First-principles data

the gas-phase dissociation PH2(iPr) → PH(iPr) + H was studied in r2SCAN-D4//ωB97X-D3(BJ) (remark: not checked against measurements), where its bond dissociation energy at 0 K equals 3.30 eV. the gas-phase dissociation YHEt2 → YHEt + C2H5 was studied in PBE0-D3(BJ)//ωB97X-D3(BJ) (remark: not checked against measurements), where its bond dissociation energy at 0 K equals 2.71 eV. the reaction InH2(PH3)(g) → InH2(g) + PH3(g) was studied in PBE0-D3(BJ)//ωB97X-D3(BJ) (remark: not checked against measurements), where its bond dissociation energy at 0 K equals 0.39 eV. Within PBE0-D3(BJ)//ωB97X-D3(BJ), the gas-phase dissociation InCl3(py) → InCl2(py) + Cl (py: pyridine) (remark: not checked against measurements) is found to have a bond dissociation energy at 0 K of 3.96 eV. Within r2SCAN-D4//ωB97X-D3(BJ), the gas-phase dissociation GaMe2(NC4H8) → GaMe(NC4H8) + CH3 (ligand: pyrrolidino) (remark: not checked against measurements) is found to have a bond dissociation energy at 0 K of 3.02 eV. Within CCSD(T)//ωB97X-D3(BJ), the gas-phase dissociation WSF4 → WF4 + S (remark: not checked against measurements) is found to have a bond dissociation energy at 0 K of 4.85 eV. the ReBr4 + Br channel of gas-phase ReBr5 dissociation was studied in r2SCAN-D4//ωB97X-D3(BJ) (remark: not checked against measurements), where its bond dissociation energy at 0 K equals 2.27 eV. the SiOBr + Br channel of gas-phase SiOBr2 dissociation was studied in r2SCAN-D4//ωB97X-D3(BJ) (remark: not checked against measurements), where its bond dissociation energy at 0 K equals 3.51 eV. Within CCSD(T)//ωB97X-D3(BJ), the gas-phase dissociation GeH3(OiPr) → GeH3 + OiPr (remark: not checked against measurements) is found to have a bond dissociation energy at 0 K of 3.85 eV. Within B2GP-PLYP-D3(BJ)//ωB97X-D3(BJ), the MgCl + I channel of gas-phase MgClI dissociation (remark: not checked against measurements) is found to have a bond dissociation energy at 0 K of 3.35 eV. Within PBE0-D3(BJ)//ωB97X-D3(BJ), the TaBr + O channel of gas-phase TaOBr dissociation (remark: not checked against measurements; a ground state's spin is unsure) is found to have a bond dissociation energy at 0 K of 8.03 eV. the gas-phase dissociation BMe(OH2) → B(OH2) + CH3 was studied in CCSD(T)//ωB97X-D3(BJ) (remark: not checked against measurements), where its bond dissociation energy at 0 K equals 3.91 eV. the gas-phase dissociation RhCp(C2H4) → Rh(C2H4) + Cp was studied in PBE0-D3(BJ)//ωB97X-D3(BJ) (remark: not checked against measurements), where its bond dissociation energy at 0 K equals 3.14 eV. the reaction YCl3(NH3)(g) → YCl3(g) + NH3(g) was studied in PBE0-D3(BJ)//ωB97X-D3(BJ) (remark: not checked against measurements), where its bond dissociation energy at 0 K equals 1.46 eV. Within r2SCAN-D4//ωB97X-D3(BJ), the gas-phase dissociation AlCl2(NEt2) → AlCl2 + NEt2 (remark: not checked against measurements) is found to have a bond dissociation energy at 0 K of 3.64 eV. the gas-phase dissociation SbCl2(NMe2) → SbCl(NMe2) + Cl was studied in r2SCAN-D4//ωB97X-D3(BJ) (remark: not checked against measurements), where its bond dissociation energy at 0 K equals 3.52 eV.